{"formula": "Ag3P6Sn5", "sg": "I-43m, cubic", "xc": "r2SCAN", "mass density [g/cm3]": 5.62, "ΔE vs. competing phases [meV/atom]": 19, "atomisation energy per atom [eV/atom]": 3.27}
{"formula": "HfIr4Sn4Ta3", "sg": "P-43m, cubic", "xc": "r2SCAN", "bulk modulus B [GPa]": 188}